amorphous GaZnO_x (Ga/Zn = 2/1), Ga atom (bonded to 4 O; 2.46 Å from the defect) at interstitial H (charge -1; as a hydroxyl; nearest metals Ga at 2.5 Å, Zn at 2.5 Å, Zn at 2.5 Å, Zn at 2.6 Å and Ga at 2.7 Å) by r2SCAN (remark: not checked against measurements; a learned potential made the glass; metals trap two of the electrons; includes a lasting rearrangement of the glass; without the cell's charged background, about 0.2 eV higher per unit of positive charge; with the core hole its sign may differ) → ΔE$_{B}$(Ga 1s, initial state) with respect to the pristine-film Ga average 0.44 eV, Ga 1s BE shift (initial state only, same atom, defective minus pristine) 0.49 eV
amorphous Ga$_{2}$O$_{3}$ (a-Ga$_{2}$O$_{3}$), Ga atom (bonded to 5 O; 2.42 Å from the defect) at an O vacancy holding two H (charge +2; as one H on metal and a hydroxyl; the missing O was bonded to 3 Ga; nearest metals Ga at 1.7 Å, Ga at 2.1 Å, Ga at 2.9 Å, Ga at 3.3 Å and Ga at 3.4 Å) by r2SCAN (remark: not checked against measurements; a learned potential made the glass; without the cell's charged background, about 0.2 eV higher per unit of positive charge; with the core hole its sign may differ) → ΔE$_{B}$(Ga 1s, initial state) with respect to the pristine-film Ga average -0.16 eV, Ga 1s BE shift (initial state only, same atom, defective minus pristine) 0.53 eV
amorphous InGaO_x (In/Ga = 1/5), Ga atom (bonded to 4 O and 1 H; to 5 O without the defect; 2.02 Å from the defect) at an O vacancy holding two H (charge +2; as one H on metal and a hydroxyl; the missing O was bonded to 3 Ga; nearest metals Ga at 1.8 Å, Ga at 2.1 Å, Ga at 2.1 Å, Ga at 3.1 Å and Ga at 3.6 Å) by r2SCAN (remark: not checked against measurements; a learned potential made the glass; without the cell's charged background, about 0.2 eV higher per unit of positive charge; with the core hole its sign may differ) → ΔE$_{B}$(Ga 1s, initial state) with respect to the pristine-film Ga average 0.49 eV, Ga 1s BE shift (initial state only, same atom, defective minus pristine) 0.35 eV
amorphous GaZnO_x (Ga/Zn = 1/1), Ga atom (neighbours O at 1.82, 1.87 and 1.92 Å; H at 1.54 Å; nearest metal Zn at 2.96 Å; 1.54 Å from the defect) at an O vacancy holding one H (charge -1; as H on metal; the missing O was bonded to 2 Ga and 1 Zn; nearest metals Zn at 1.7 Å, Ga at 1.7 Å, Ga at 2.1 Å, Zn at 3.4 Å and Ga at 3.5 Å) by r2SCAN (remark: not checked against measurements; a learned potential made the glass; metals trap two of the electrons; without the cell's charged background, about 0.2 eV higher per unit of positive charge; with the core hole its sign may differ) → ΔE$_{B}$(Ga 1s, initial state) with respect to the pristine-film Ga average -0.12 eV, Ga 1s BE shift (initial state only, same atom, defective minus pristine) -0.05 eV
amorphous Ga-Zn oxide (Ga:Zn = 5:1), Ga atom (bonded to 4 O; to 5 O without the defect; 3.91 Å from the defect) at an O vacancy holding one H (charge -1; as H on metal; the missing O was bonded to 3 Ga; nearest metals Ga at 1.8 Å, Ga at 1.8 Å, Ga at 1.9 Å, Zn at 3.6 Å and Ga at 3.6 Å) by r2SCAN (remark: not checked against measurements; a learned potential made the glass; metals trap two of the electrons; without the cell's charged background, about 0.2 eV higher per unit of positive charge; with the core hole its sign may differ) → ΔE$_{B}$(Ga 1s, initial state) with respect to the pristine-film Ga average -0.02 eV, Ga 1s BE shift (initial state only, same atom, defective minus pristine) -0.04 eV
amorphous InGaO_x (In/Ga = 1/1), Ga atom (bonded to 6 O; 2.78 Å from the defect) at interstitial H (charge -1; as a hydroxyl; nearest metals Ga at 2.4 Å, In at 2.5 Å, In at 2.6 Å, Ga at 2.6 Å and Ga at 2.8 Å) by r2SCAN (remark: not checked against measurements; a learned potential made the glass; it may ionize in a larger cell; metals trap two of the electrons, and in HSE06 such forms are almost never as stable as charge +1; includes a lasting rearrangement of the glass; without the cell's charged background, about 0.2 eV higher per unit of positive charge; with the core hole its sign may differ) → ΔE$_{B}$(Ga 1s, initial state) with respect to the pristine-film Ga average -0.33 eV, Ga 1s BE shift (initial state only, same atom, defective minus pristine) 0.13 eV
amorphous InGaO_x (In/Ga = 1/2), Ga atom (with a share of the trapped electrons; neighbours O at 1.83, 1.92 and 1.98 Å; nearest metal Ga at 2.47 Å; 1.69 Å from the defect) at an O vacancy (charge 0; the missing O was bonded to 2 Ga; nearest metals Ga at 1.6 Å, Ga at 1.7 Å, Ga at 2.6 Å, In at 3.3 Å and In at 3.5 Å) by r2SCAN (remark: not checked against measurements; a learned potential made the glass; with the core hole its sign may differ) → ΔE$_{B}$(Ga 1s, initial state) with respect to the pristine-film Ga average 0.26 eV, Ga 1s BE shift (initial state only, same atom, defective minus pristine) 0.12 eV
amorphous In-Ga oxide (In:Ga = 2:1), Ga atom (bonded to 5 O; 3.84 Å from the defect) at an O vacancy (charge +2; the missing O was bonded to 2 In and 2 Ga; nearest metals In at 1.8 Å, Ga at 2.1 Å, In at 2.2 Å, Ga at 2.6 Å and Ga at 3.4 Å) by r2SCAN (remark: not checked against measurements; a learned potential made the glass; includes a lasting rearrangement of the glass; without the cell's charged background, about 0.2 eV higher per unit of positive charge; with the core hole its sign may differ) → ΔE$_{B}$(Ga 1s, initial state) with respect to the pristine-film Ga average -0.06 eV, Ga 1s BE shift (initial state only, same atom, defective minus pristine) 0.01 eV
non-crystalline In–Ga–Zn oxide with [In]:[Ga]:[Zn] = 3:2:1, Ga atom (bonded to 5 O; 3.75 Å from the defect) at an O vacancy holding one H (charge -1; as H on metal; the missing O was bonded to 2 In and 1 Ga; nearest metals Ga at 1.9 Å, In at 2.3 Å, In at 2.3 Å, In at 3.3 Å and In at 3.5 Å) by r2SCAN (remark: not checked against measurements; a learned potential made the glass; it may ionize in a larger cell; metals trap two of the electrons, and in HSE06 such forms are almost never as stable as charge +1; without the cell's charged background, about 0.2 eV higher per unit of positive charge; with the core hole its sign may differ) → ΔE$_{B}$(Ga 1s, initial state) with respect to the pristine-film Ga average -0.20 eV, Ga 1s BE shift (initial state only, same atom, defective minus pristine) 0.03 eV
amorphous InGaZnO4, Ga atom (bonded to 4 O; 2.71 Å from the defect) at an O vacancy (charge +2; the missing O was bonded to 1 In and 2 Zn; nearest metals Zn at 2.0 Å, In at 2.2 Å, Zn at 2.4 Å, Ga at 2.7 Å and Ga at 2.7 Å) by r2SCAN (remark: not checked against measurements; a learned potential made the glass; without the cell's charged background, about 0.2 eV higher per unit of positive charge; with the core hole its sign may differ) → ΔE$_{B}$(Ga 1s, initial state) with respect to the pristine-film Ga average 0.30 eV, Ga 1s BE shift (initial state only, same atom, defective minus pristine) 0.17 eV
non-crystalline In–Ga–Zn oxide with [In]:[Ga]:[Zn] = 1:2:1, Ga atom (with a share of the trapped electrons; neighbours O at 1.89, 1.93 and 1.96 Å; nearest metal Ga at 2.44 Å; 1.55 Å from the defect) at an O vacancy (charge 0; the missing O was bonded to 2 Ga and 1 Zn; nearest metals Ga at 1.6 Å, Ga at 1.9 Å, Zn at 2.6 Å, Ga at 3.0 Å and Ga at 3.1 Å) by r2SCAN (remark: not checked against measurements; a learned potential made the glass; with the core hole its sign may differ) → ΔE$_{B}$(Ga 1s, initial state) with respect to the pristine-film Ga average 0.33 eV, Ga 1s BE shift (initial state only, same atom, defective minus pristine) 0.25 eV